Within HSE06, tetragonal Cu2LaLiO4 (I4/mmm) (remark: or more, without spin-orbit coupling) is found to have a HSE06 hole effective mass along the heaviest direction of 50 m_0.

rhombohedral BC4PSi4 (R3m) was studied in HSE06 (remark: or more), where its HSE06 hole effective mass along the heaviest direction equals 50 m_0.

GeS2 (P42/nmc) (carriers: holes) was studied in HSE06 (remark: or more), where its HSE06 hole effective mass along the heaviest direction equals 50 m_0.

Within HSE06, hexagonal Ag3Cr7O12 (P6_3/mcm) (carriers: holes) (remark: or more, without spin-orbit coupling) is found to have a HSE06 hole effective mass along the heaviest direction of 50 m_0.

trigonal BeO8Re2 (P-3m1) was studied in HSE06 (remark: or more), where its HSE06 hole effective mass along the heaviest direction equals 50 m_0.

orthorhombic AsGaSZn (Pmm2) (carriers: holes) was studied in HSE06 (remark: or more), where its HSE06 hole effective mass along the heaviest direction equals 50 m_0.

Within HSE06, monoclinic As5Cd2Ga4InS5Zn3 (Pm) (remark: or more) is found to have a HSE06 hole effective mass along the heaviest direction of 50 m_0.

monoclinic Ba4Br6Fe4Hf2O16PbSr4 (P2/m) was studied in HSE06 (remark: or more, without spin-orbit coupling), where its HSE06 hole effective mass along the heaviest direction equals 50 m_0.

Within HSE06, monoclinic S11TeZr4 (Pm) (carriers: holes) (remark: or more) is found to have a HSE06 hole effective mass along the heaviest direction of 50 m_0.

tetragonal LiO2Rh (I4_1/amd) (carriers: holes) was studied in HSE06 (remark: or more), where its HSE06 hole effective mass along the heaviest direction equals 50 m_0.

Within HSE06, ZrNbWO6(AsO4) (P42) (carriers: holes) (remark: or more) is found to have a HSE06 hole effective mass along the heaviest direction of 50 m_0.

Within HSE06, tetragonal Cl6Fe4O10PbSr6 (P4/mmm) (carriers: holes) (remark: or more, without spin-orbit coupling) is found to have a HSE06 hole effective mass along the heaviest direction of 50 m_0.

Sr4Ti5Si4O22 (C2/m) was studied in HSE06 (remark: or more), where its HSE06 hole effective mass along the heaviest direction equals 50 m_0.

tetragonal CdF13H8K7Mg6 (P-4m2) (carriers: holes) was studied in HSE06 (remark: or more), where its HSE06 hole effective mass along the heaviest direction equals 50 m_0 and its smallest HSE06-calculated vertical energy distance from the hole band to the next band near the VB edge equals 3.00 eV.

Within HSE06, Be2(NH3)B2N2F4 (R3) (remark: or more) is found to have a HSE06 hole effective mass along the heaviest direction of 50 m_0.

Within HSE06, WMoS8 (Amm2) (carriers: holes) (remark: or more) is found to have a HSE06 hole effective mass along the heaviest direction of 50 m_0.

monoclinic Ge3S8Si (C2) (carriers: holes) was studied in HSE06 (remark: or more), where its HSE06 hole effective mass along the heaviest direction equals 50 m_0.

orthorhombic HgI3SbZn2 (Pmm2) (carriers: both) was studied in HSE06 (remark: or more), where its HSE06 hole effective mass along the heaviest direction equals 50 m_0.

Within HSE06, Li2TiO2 (R3m) (remark: or more) is found to have a HSE06 hole effective mass along the heaviest direction of 50 m_0 and a smallest HSE06-calculated vertical energy distance from the hole band to the next band near the VB edge of 3.00 eV.